Calculated properties

Task: estimate the DFT-LDA result for Zn$_{3}$CuS$_{4}$ (P$\bar{4}$3m) (remark: doubtful: the average over energy may be far from the value at the Fermi level itself, and can even change the other way).
Answer: average DOS within approximately ±0.4 eV of the Fermi level 0.488 states/eV per atom

Task: estimate the r2SCAN meta-GGA result for a neutral Ag-on-Al antisite in Au2Ag5Al (Pbam) (32-atom cell, from the pure elements) (remark: doubtful).
Answer: formation energy E$_{f}$ 0.35 eV

Q: What does SCAN give for CaCu$_{2}$Pd$_{2}$Zn$_{2}$ (Imm2)?
A: The average DOS within approximately ±0.4 eV of the Fermi level is 0.274 states/eV per atom.

Task: estimate the PET-MAD-S 1.6+D3(BJ) (machine-learned potential) result for an atomically thin sheet of SbAt$_{3}$ (R$\bar{3}$) (number of layers: 2).
Answer: cleaving energy 0.26 J m-2

Task: estimate the SOGGA result for Fe5B2 (Cmmm) (remark: doubtful: it includes the strain energy of another functional's geometry).
Answer: formation energy per atom -0.24 eV/atom

Task: estimate the rVV10 result for a sheet of MnSnS4 (P2/m) (1 layer).
Answer: formation energy per atom -0.47 eV/atom

Q: What does HSE06 hybrid DFT give for V$_{3}$W$_{4}$C$_{2}$N$_{5}$ (P3m1)?
A: The average DOS within approximately ±0.4 eV of the Fermi level is 0.236 states/eV per atom.

Q: What does HSE06 hybrid DFT give for TiNb$_{4}$ (C2/m)?
A: The computed band gap is 0.00 eV.

Task: estimate the MS-PBEl result for NbWMo$_{2}$ (F$\bar{4}$3m).
Answer: average DOS within approximately ±0.2 eV of the Fermi level 0.435 states/eV per atom and average Fermi velocity 7.354 10⁵ m/s

Task: estimate the HSE06 hybrid DFT result for a (11$\bar{2}$0) surface slab of GaAl$_{3}$P$_{3}$As (ca. 10 Å thick, in the ordered crystal's own setting, outermost As sites occupied by Sb).
Answer: ionization potential (IP) 5.90 eV

Task: estimate the MACE-MPA-0 (machine-learned potential) result for ordered Mg$_{0.5}$Zn$_{0.5}$S (P3m1).
Answer: volume per atom 21.7 Å³/atom

Q: What does HSE06 hybrid DFT give for a neutral Hg monovacancy (site 1 of 2) in Hg$_{2}$ZnSe$_{3}$ (P3m1) (24-atom simulation cell) (remark: doubtful: the moment doesn't fit the electron count, so bands are partly filled on this k-mesh)?
A: The computed max. energy gap near E$_{F}$ is 0.673 eV, the computed E$_{LUMO}$ − E$_{HOMO}$ is 0.000 eV, the total magnetic moment per cell is 0.750 μ_B and the largest atomic spin magnetic moment is 0.169 μ_B.